Calculated properties

With HSE06, we obtain for CaAgF3 (R3c) an a-axis lattice constant of 6.004 Å, a c-axis lattice parameter of 15.36 Å, a density ρ of 4.258 g/cm3, a ⟨dNN⟩ of 2.276 Å and a minimum interatomic distance of 2.253 Å. With r²SCAN, we obtain for Sn2Si4C3Ge3 (P1) a density of states N(E) averaged over approximately EF ± 0.4 eV of 0.178 states/eV per atom.